| Compound | Symmetry | Method | Result |
|---|---|---|---|
| AgBiCdF6 | P-6 | r2SCAN shifted to the HSE06 gap + SOC | refractive index in the long-wavelength limit 1.80; ε<sub>∞</sub> 3.23; refractive index at 589 nm 1.83; double refraction at long wavelengths 0.022; double refraction for 589 nm light 0.022; constringence 38 |
| Bi<sub>25</sub>FeO<sub>39</sub> | R3 | r2SCAN+U shifted to the HSE06 gap | refractive index in the long-wavelength limit 2.36; ε<sub>∞</sub> 5.59; refractive index at 589 nm 2.48; double refraction at long wavelengths 0.005; double refraction for 589 nm light 0.007; constringence 16 |
| AuNaTe<sub>3</sub>U | Cmcm | r2SCAN+rVV10 shifted to the HSE06 gap | refractive index in the long-wavelength limit 3.07; ε<sub>∞</sub> 9.45; refractive index at 589 nm 3.43; double refraction at long wavelengths 0.251; double refraction for 589 nm light 0.631; E<sub>onset</sub> (direct absorption, α = 1/μm) 1.53 eV |
| CsHMoO<sub>9</sub>P<sub>2</sub> | P2<sub>1</sub>/c | r2SCAN shifted to the HSE06 gap | refractive index in the long-wavelength limit 1.68; ε<sub>∞</sub> 2.83; refractive index at 589 nm 1.71; double refraction at long wavelengths 0.103; double refraction for 589 nm light 0.109; constringence 36 |